Simulation summary

* Al4Ni3Ru in P4/mmm: GGA-PBEsol DOS within ~0.2 eV of E_F 0.371 states/eV per atom, G_Hill 96.77 GPa, Young's modulus (Voigt–Reuss–Hill average) 247.2 GPa, elastic constant C11 275.2 GPa, elastic constant C12 134.8 GPa, elastic constant C13 144.6 GPa
* Y2MnPt3Si4 in P-4m2: GGA-PBEsol E_form -1.03 eV atom⁻¹
* Bi2Ag2NaRb3 in Pm: r²SCAN (remark: without LO-TO splitting) maximum zone-center phonon frequency (no LO-TO splitting) 168 cm^-1
* CoFeMg6C8 in P-1: GGA-PBEsol DOS within ~0.4 eV of E_F 0.233 states/eV per atom, near-E_F spin polarization -9.82 %, largest local magnetic moment (spin contribution) 0.934 Bohr magnetons